DFT results

- clean RuAl(110), Si atom (in C5H16NSi2; bonded to N and 2 C, and to Ru of the surface) of reacted SiMe3(NHSiMe3) (split into C5H16NSi2 (on Ru) and CH3 (on Ru)), adsorbed at an areal density of 1.00/nm²: r2SCAN+rVV10 (remark: other products may be lower) bond length Si-N 1.82 Å, bond length Si-C 1.90 Å, bond length Si-Ru (to the surface) 2.44 Å, height above the adsorbate-free surface's top heavy atom 2.4 Å
- AlN(10-10) fully covered with Al–NH2 and N–H groups (one adsorbate per top-layer Al or N), gain peak (mostly the N-H stretch of weakly hydrogen-bonded NH bonded to three Al) in the infrared difference spectrum (after less before, reacting groups only, field normal to the surface, 20 cm-1 line width) of the step N-H* + SiMe3(NMe2) → N-SiMe3* + HNMe2, slab model with a cell area of 0.9 nm²: r2SCAN+rVV10 (remark: not checked against measurements; the product may have lower forms) infrared intensity gained (per cell, as that of one line of the same height) 8.6 km/mol
- an isolated pair of neutral Mn and Au atoms, lowest electronic state found, positive if the Au end is positive: scalar-relativistic r2SCAN dipole moment (2.2 Å apart) -1.49 D
- a-Si3N4 with 4.3 NH2/nm² and 4.3 NH/nm², reaction N-H* + MoO2Cl2 → N-MoO2Cl* + HCl at a full inhibitor layer of benzenethiol (bound by PhSH + NH2* → C6H5S* + NH3; 3.4 per nm²), less one molecule per cell,, 1.16 nm² slab cell, gas phase at 10 Pa: transition-state theory on HSE06-D3(BJ)//r2SCAN+rVV10 (remark: not checked against measurements; its edge-sharing tetrahedra may be unusually reactive; one patch of a glass that a learned potential made; other bonds change too; the slab has a lower form; with estimated vibrations) log10 of the net rate per site in s⁻¹, ignoring competing reactions (250 °C) -0.7, log10 of the net rate per site in s⁻¹, ignoring competing reactions (400 °C) -0.5, log10 of the net rate per site in s⁻¹, ignoring competing reactions (550 °C) -0.4
- clean C54 TiSi2(001) surface, C atom (in C8H24N4Ta; bonded to 3 H and N, and to Ti of the surface) of reacted Ta(NMe2)5 (split into C8H24N4Ta (on Si and Ti) and C2H6N (on Ti)), adsorbed at an areal density of 0.64/nm²: r2SCAN on r2SCAN+rVV10 geometries (remark: the thin slab distorts; the surface is metastable, as it has a lower form; other products may be lower) Bader charge of C (ground state) 0.32 e, Bader charge of C (with the core hole, counting its charge) -0.79 e, adsorbate's gain of Bader electrons with the core hole (which overstates the charge transfer) 0.62
- gaseous GaBr3(C2H4)⁺, doublet, cation of: tribromo(ethylene)gallium: ωB97X-D3(BJ) smallest Br-Ga-C2H4 angle 107 degrees, largest Br-Ga-C2H4 angle 109 degrees
- the gas-phase dissociation RhCp(CO)2 → RhCp(CO) + CO: r2SCAN-D4//ωB97X-D3(BJ) (remark: not checked against measurements; a ground state's spin is unsure) bond dissociation energy at 0 K 2.62 eV
- Ti–Pd pair (neutral atoms, isolated), lowest-lying state found, measured from the free-atom dissociation limit: scalar-relativistic CCSD(T) (remark: not checked against measurements; less sure, as one determinant describes the pair poorly) interaction energy (2 Å apart) -1.815 eV
- gas-phase reaction SiH3I → SiHI + H2: rev-vdW-DF2//PBE0-D3(BJ) (remark: not checked against measurements) reaction enthalpy at 298 K 167.6 kJ/mol
- a-InGaZnO (In:Ga:Zn = 5:1:6), O atom (neighbours In at 2.07 Å (which has 5 O), In at 2.07 Å (5 O), In at 2.12 Å (5 O); 2.74 Å from the defect) at an O vacancy (charge +2; the missing O was bonded to 1 In, 1 Ga and 1 Zn; nearest metals Zn at 2.4 Å, Ga at 2.7 Å, In at 2.8 Å, Zn at 3.2 Å and Zn at 3.3 Å): HSE06 on r2SCAN geometries (remark: such values missed their lab check; a learned potential made the glass) quadrupole coupling C_Q of ¹⁷O 4.36 MHz, field-gradient asymmetry η 0.38
- clean silicon (001) 2×1 surface under an equibiaxial in-plane strain of −3.0%, reaction Ge2H6(g) → GeH3* + GeH3* (dissociative adsorption; the two halves go to facing atoms of two dimer rows) at whichever two nearby dimer atoms give the lowest path (bare Si and bare Si), 2.22 nm² simulation cell: r2SCAN+rVV10 zero-point correction to the activation barrier (from the adsorbed state) 0.01 eV, zero-point correction to the transition-state energy (relative to the separated reactants) 0.01 eV, zero-point correction to the adsorption energy before reaction 0.00 eV
- gas-phase reaction SbHMe2 → SbMe2 + H: a collision-limit estimate on ωB97M(2)//PBE0-D3(BJ) (remark: not checked against measurements) log10 of an upper bound on the high-pressure rate constant in s⁻¹ (200 °C) -14.4, log10 of an upper bound on the high-pressure rate constant in s⁻¹ (300 °C) -9.0, log10 of an upper bound on the high-pressure rate constant in s⁻¹ (400 °C) -5.3